We ran harmonic transition-state theory on optB88-vdW//rev-vdW-DF2 on the reaction dmap* + CH3CH2OH* → Hdmap* + CH3CH2O* on Cu(111) (Hdmap: 1-dimethylamino-2-propanol, dmap: 1-dimethylamino-2-propoxide) (remark: the same calculation in rev-vdW-DF2 missed its lab check on barriers) and found that its log10 of the forward rate constant in s⁻¹ (200 °C, per site at unit coverages) is 10.5, its log10 of the forward rate constant in s⁻¹ (300 °C, per site at unit coverages) is 10.7, its log10 of the forward rate constant in s⁻¹ (400 °C, per site at unit coverages) is 10.8 and its log10 of the backward rate constant in s⁻¹ (300 °C, per site at unit coverages) is 12.1. We ran r2SCAN meta-GGA on an O atom (bonded to 3 In and 1 Zn; 3.22 Å from the defect) at an O vacancy holding one H (charge -1; as H on metal; the missing O was bonded to 4 In; nearest metals In at 2.0 Å, In at 2.2 Å, In at 2.3 Å, In at 2.4 Å and Zn at 3.3 Å) in a-InZnO (In:Zn = 5:1) (remark: not checked against measurements; a learned potential made the glass; it may ionize in a larger cell; metals trap two of the electrons, and in HSE06 such forms are almost never as stable as charge +1; without the cell's charged background, about 0.2 eV higher per unit of positive charge; with the core hole its sign may differ) and found that its initial-state O 1s binding-energy shift (relative to its element's mean in the defect-free film) is 0.20 eV and its initial-state O 1s binding-energy shift (relative to the same atom without the defect) is 0.04 eV. When a shorted metal-ferroelectric-metal structure of Pca2_1 Hf0.5Zr0.5O2(111) with Ru(0001) as top and bottom electrodes (6 cation planes thick, ordered alloy, hcp Ru strained to fit the film, abrupt single-domain model, polarization counted from cubic fluorite, with Sc in place of all the outermost cations and 1/2 O removed for each outermost cation at its top interface, polarized toward the top interface) is calculated with PBEsol with a finer k-mesh on r2SCAN+rVV10 geometries (remark: the same calculation in HSE06 missed its lab check), the electron barrier (interface that the polarization points away from) is 1.55 eV, the electron barrier (interface that the polarization points toward) is 1.86 eV, the hole barrier (interface that the polarization points away from) is 2.44 eV and the hole barrier (interface that the polarization points toward) is 2.13 eV. We ran r2SCAN+rVV10 on a vacuum-separated ZrO2 (112) slab containing 8 cation planes and constructed from the tetragonal structure (space group P42/nmc) (indexed on a 3.6 × 3.6 × 5.2 Å cell, bare) (remark: not checked against measurements; it may have no barrier to the lower form; only metastable) and found that its surface stress perpendicular to the cell's 5.08 Å edge (positive if tensile) is 5.08 N/m and its magnitude of the shear surface stress along the cell's 5.08 Å edge is 0.03 N/m.